compound & symmetry & theory & result \\
\hline
Mn$_3$IrSi & P2$_1$3 & DFT (r2SCAN) & D$_{calc}$ 9.20 g/cm3; cohesive energy E$_c$ 4.78 eV atom⁻¹; DOS(E$_F$) 0.43 per eV per atom \\
Li$_6$Al$_3$As & P$\bar{3}$m1 & DFT (PBE) & volume 16.2 A^3/atom \\
triclinic IrTe$_2$ & P$\bar{1}$ & r²SCAN+rVV10 & E$_{form}$ -0.31 eV atom⁻¹ \\
LiN$_{2}$O$_{6}$Rb & #5 & DFT (r2SCAN) & volume 14.5 A^3/atom \\